First-principles data

formula, symmetry, case, functional, remark, result
calcium subnitride (Ca2N), Pbcn, -, r²SCAN+rVV10, the magnetic order is undecided, magnetization M 0.29 μB/atom
digold sulfide (Au2S), Pn-3m, "temperature: 600, bands: hse06, carriers: holes, doping: 19", r²SCAN's bands fitted to HSE06's (with spin-orbit coupling), -, E_g used (HSE06+SOC) 2.35 eV